Simulation summary

Compound	Case	Functional	Remark	Energy released per atom when isolated adatoms aggregate into the cluster (positive if exothermic) [eV]	Energy per atom relative to the bulk metal [eV]	Average binding energy per atom of the supported cluster, free-atom reference (positive = bound) [eV]
a 3-atom Cu cluster on chlorinated monoclinic HfO2(-111), with 2.3 terminal Cl and 6.9 bridging Cl per nm²	lowest form found, including any reaction with the surface	rev-vdW-DF2	the same calculation in r2SCAN+rVV10 missed its lab check; it reacts with the surface, and a lower structure may well be missing; the program warned about an electronic state	0.52	1.38	2.21